DFT (r2SCAN) run on aluminium nitride finished: bulk modulus = 212 GPa; vs experiment: bulk modulus 208 GPa (wurtzite)